Formula & Space group & observed & Functional & Result \\
\hline
Rb$_{2}$Cd$_{2}$O$_{3}$ & P2$_{1}$/c, No. 14 & - & hybrid DFT (HSE06) & calculated min. direct gap 1.95 eV \\
Al$_{6}$Ge$_{5}$ & R$\bar{3}$c, No. 167 & - & hybrid DFT (HSE06) & calculated min. direct gap 1.13 eV; bandgap calculated with spin–orbit coupling (SOC) 0.78 eV \\
MgCoGe$_{2}$O$_{6}$ & C2/c, No. 15 & - & hybrid DFT (HSE06) & calculated min. direct gap 3.27 eV \\
TlBrF & Pm, No. 6 & - & HSE06+D3 & calculated min. direct gap 3.12 eV; bandgap calculated with spin–orbit coupling (SOC) 2.84 eV; mass density 6.58 g/cc; energy relative to competing phases 24 meV per atom \\
WN$_{2}$ & P6$_{4}$22, No. 181 & WN2 (hexagonal): density = 7700 kg/m³ & hybrid DFT (HSE06) & calculated min. direct gap 1.79 eV; bandgap calculated with spin–orbit coupling (SOC) 1.61 eV; mass density 5.68 g/cc; energy relative to competing phases 227 meV per atom \\
stannite-type Cu$_{2}$CdSiTe$_{4}$ & - & density = 5.8811 g/cm³ (tetragonal, calculated from X-ray cell) & HSE06+D3 & calculated min. direct gap 1.48 eV; bandgap calculated with spin–orbit coupling (SOC) 1.19 eV; mass density 6.03 g/cc; energy relative to competing phases -12 meV per atom \\
Ag$_{8}$Zn$_{3}$CoSc$_{4}$F$_{28}$ & P$\bar{1}$, No. 2 & - & hybrid DFT (HSE06) & calculated min. direct gap 3.19 eV \\
BaSrCaWO$_{6}$ & Cm, No. 8 & - & hybrid DFT (HSE06) & calculated min. direct gap 4.56 eV; bandgap calculated with spin–orbit coupling (SOC) 4.54 eV; mass density 6.31 g/cc; energy relative to competing phases 13 meV per atom \\